Computed values

Formula & Space group & Case & Theory & Lowest optical-branch frequency at the BZ center (negative for an imaginary mode) [cm-1] \\
\hline
Cs2NaZnF6 & Fm-3m & - & SevenNet-0 (machine-learned potential) & 65.52 \\
AlSc3N4 & Pm-3m & at 8 GPa & r2SCAN & -44.32 \\
Na3LuBrCl5 & P1 & - & HISS & 57.62 \\
Ga2Ru & Fddd & at 4.5 GPa & rev-vdW-DF2 & 92.56 \\